{"compound": "CuO8V3", "space_group": "Cm", "method": "r2SCAN", "elastic constant (C44) [GPa]": 34.7, "elastic constant (C55) [GPa]": 32.8, "elastic constant (C66) [GPa]": 40.9, "elastic constant (C15) [GPa]": 10.1, "elastic constant (C25) [GPa]": -5.5, "elastic constant (C35) [GPa]": 8.8}
{"compound": "BaIr2Sn2", "space_group": "P4/nmm", "method": "r2SCAN", "permittivity at 633 nm (ε1)": -0.63, "permittivity at 633 nm (ε2)": 15}
{"compound": "AgAu", "space_group": "I41/amd", "method": "r2SCAN", "interband ε2 (3 eV)": 5.2, "interband ε2 (5 eV)": 4.4}
{"compound": "Au2SY6", "space_group": "P21/c", "method": "r2SCAN", "states at Fermi level with spin-orbit coupling [per eV per atom]": 0.74}
{"compound": "CaGeRh2Si", "space_group": "I4mm", "method": "r2SCAN", "colour CIELAB (L*)": 75, "colour CIELAB (a*)": 0.00, "colour CIELAB (b*)": 8, "colour CIELAB (C*)": 8}
{"compound": "Ni3Mn2V(PO4)6", "space_group": "R3", "method": "r²SCAN+U", "electrons per atom (filled shells, P 3p)": 1.0, "band centre from the Fermi level (filled shells, P 3p) [eV]": -5.48, "electrons per atom (filled shells, O 2p)": 5.0, "band centre from the Fermi level (filled shells, O 2p) [eV]": -3.44}
{"compound": "Ca2GaPt4Sn3", "space_group": "P-4m2", "method": "r2SCAN", "quadrupole coupling size (Ga) [MHz]": 9.93, "highest NQR line (Ga) [MHz]": 4.96}
{"compound": "Pd2PtSi", "space_group": "Fmmm", "method": "r2SCAN", "mean Bader charge (Pd) [e]": -0.22, "mean Bader charge (Pt) [e]": -0.80, "mean Bader charge (Si) [e]": 1.24}